Mg5SeS4 in I4/mmm, (112) surface, ending in half a plane of MgSe over MgS, from the bulk band edges by r²SCAN → VBM depth below vacuum 5.56 eV
CaAg2ZrF8 in I-4, (112) surface, ending in F over F and F, from the bulk band edges by r²SCAN → VBM depth below vacuum 6.48 eV
Cu2SiTe3 in Cc, (021) surface, ending in Cu over Te, Cu, Te and Cu, from the bulk band edges by HSE → VBM depth below vacuum 5.32 eV
orthorhombic Mg2TiO2(BO3) in #55, (100) facet, outermost layer a half-occupied layer of Mg, subsurface 2 O, O, 2 O, B, Ti, Ti, B, 2 O, O, 2 O, 4 Mg and 2 O, from the bulk band edges by HSE → VBM depth below vacuum 4.16 eV